DFT results

Crystal & Case & Theory & Remark & Result \\
\hline
adsorbate-free Ru(0001) & C atom (bonded to H and 2 N, and to Ru of the surface) of intact adsorbed imidazole, at a coverage of 0.99/nm² & r²SCAN+rVV10 & - & C–H bond length 1.09 Å; shortest C–N bond length 1.37 Å; longest C–N bond length 1.44 Å; distance from adsorbate C to the bonded surface Ru atom 2.25 Å; vertical distance above the highest heavy atom of the adsorbate-free surface 2.0 Å \\
gaseous Co(MeCp)H & name: hydrido(methylcyclopentadienyl)cobalt & B2GP-PLYP-D3(BJ)//ωB97X-D3(BJ) & the doublet is spin-contaminated, so the true gap may differ much & electronic energy of the S = 1/2 state relative to the S = 3/2 state 0.81 eV \\
amorphous Al2O3 surface with an OH density of 7.2 nm⁻² & reaction C3H7Cl2OSi* + H2 → C3H8Cl2OSi + H* at a full inhibitor layer of trichloro(propyl)silane (bound by Si(nPr)Cl3 + H* → SiC3H7Cl2* + HCl; 2.7 per nm²), surface cell area 1.11 nm², p = 10 Pa & transition-state theory on r²SCAN+rVV10 & this method missed its lab check on layers' densities and losses; one patch of a glass that a learned potential made; the slab has a lower form; with estimated vibrations & log10 of the attempt frequency for reaction from the adsorbed state in s⁻¹ at 250 °C 10.1; log10 of the rate constant from the adsorbed state in s⁻¹ at 250 °C -11.4 \\
amorphous phase of Y2O3 & reaction Y-O + H2O → Y-OH + H-O of one molecule with one Y-O bond, at one 2.27 Å bond picked for a low product and as typical, with the attacked Y bonded to 7 O, and the leaving O to 4 Y at angles of 93°, 123° and 133° to the bond & rev-vdW-DF2 on r²SCAN+rVV10 geometries & barely checked against measurements; a learned potential made the glass; other bonds change too; probably about 0.2 eV too low, to judge by coupled cluster on molecules; the search is unsure in glasses with a metal; the attacked bond doesn't fully break & energy of the activated complex relative to the free gas and the bare glass 0.98 eV; E_act with respect to the molecule's most favorable state next to the bond 0.42 eV \\